{"compound": "BaZn2(BO3)2", "space_group": "P212121, orthorhombic", "method": "r²SCAN", "rigidity modulus [GPa]": 25, "elastic modulus (E) [GPa]": 67}
{"compound": "Ca4SbBr5", "space_group": "C2/m, monoclinic", "method": "r2SCAN+rVV10", "rigidity modulus [GPa]": 13, "elastic modulus (E) [GPa]": 34}
{"compound": "ScTaN2", "space_group": "P63/mmc", "method": "r²SCAN", "rigidity modulus [GPa]": 211.5, "elastic modulus (E) [GPa]": 511}
{"compound": "PrBO3", "space_group": "Pnma", "method": "r²SCAN", "rigidity modulus [GPa]": 57, "elastic modulus (E) [GPa]": 147}
{"compound": "Cu2CdSiSeS3", "space_group": "Pmn21, orthorhombic", "method": "r²SCAN", "rigidity modulus [GPa]": 29, "elastic modulus (E) [GPa]": 78}
{"compound": "aeschynite-type calcium metatantalate", "method": "r²SCAN", "rigidity modulus [GPa]": 85, "elastic modulus (E) [GPa]": 213}
{"compound": "Pd8GeTe2", "space_group": "R3c", "method": "r²SCAN", "rigidity modulus [GPa]": 29, "elastic modulus (E) [GPa]": 81}
{"compound": "lanthanum silver zinc arsenide (LaAgZnAs2)", "space_group": "P2/m, monoclinic", "method": "r2SCAN+rVV10", "rigidity modulus [GPa]": 28, "elastic modulus (E) [GPa]": 76}
{"compound": "PrMgGa", "space_group": "P-62m", "method": "GGA-PBEsol", "rigidity modulus [GPa]": 40, "elastic modulus (E) [GPa]": 97}
{"compound": "MnSnO4", "space_group": "I41md", "method": "r²SCAN", "rigidity modulus [GPa]": 102, "elastic modulus (E) [GPa]": 264}
{"compound": "cesium barium niobium sulfide (CsBaNbS4)", "space_group": "P21/m, monoclinic", "method": "r²SCAN", "rigidity modulus [GPa]": 5, "elastic modulus (E) [GPa]": 15}
{"compound": "IrBi2 intermetallic", "space_group": "P21/c, monoclinic", "method": "r²SCAN", "rigidity modulus [GPa]": 56, "elastic modulus (E) [GPa]": 141}
{"compound": "Ti6BN3", "space_group": "P21/m", "method": "r²SCAN", "rigidity modulus [GPa]": 115, "elastic modulus (E) [GPa]": 293}
{"compound": "β-magnesium molybdate", "method": "r²SCAN", "rigidity modulus [GPa]": 34, "elastic modulus (E) [GPa]": 92}
{"compound": "calcium indium germanide (Ca4InGe4)", "space_group": "C2/c, monoclinic", "method": "r²SCAN", "rigidity modulus [GPa]": 37, "elastic modulus (E) [GPa]": 90}
{"compound": "Mg2SnGeP4", "space_group": "I-4, tetragonal", "method": "r2SCAN+rVV10", "rigidity modulus [GPa]": 32, "elastic modulus (E) [GPa]": 82}
{"compound": "lanthanum telluride (La4Te7)", "space_group": "P-42m, tetragonal", "method": "r2SCAN+rVV10", "rigidity modulus [GPa]": 28}
{"compound": "trilead tetraoxide", "space_group": "Pbam, orthorhombic", "method": "r²SCAN", "rigidity modulus [GPa]": 24, "elastic modulus (E) [GPa]": 61}
{"compound": "Y3As2Te", "space_group": "P-3m1, trigonal", "method": "r²SCAN", "rigidity modulus [GPa]": 50, "elastic modulus (E) [GPa]": 123}
{"compound": "TaBSe", "space_group": "Cmcm, orthorhombic", "method": "r²SCAN", "rigidity modulus [GPa]": 42, "elastic modulus (E) [GPa]": 102}
{"compound": "hafnium zirconium oxide (Hf3ZrO)", "space_group": "C2/m, monoclinic", "method": "r²SCAN", "rigidity modulus [GPa]": 77, "elastic modulus (E) [GPa]": 196}
{"compound": "lutetium manganese germanide (LuMn6Ge6)", "space_group": "P6/mmm, hexagonal", "method": "r²SCAN", "rigidity modulus [GPa]": 99, "elastic modulus (E) [GPa]": 240}
{"compound": "Co5Ni intermetallic", "space_group": "C2/m, monoclinic", "method": "r²SCAN", "rigidity modulus [GPa]": 94, "elastic modulus (E) [GPa]": 246}
{"compound": "Sc3SbTe2", "space_group": "P-3m1", "method": "r2SCAN+rVV10", "rigidity modulus [GPa]": 38, "elastic modulus (E) [GPa]": 96}